Task: estimate the r²SCAN+U+rVV10 result for MnGe2Cl6 [C2/m, #12].
Answer: average volume per atom 23.4 A^3/atom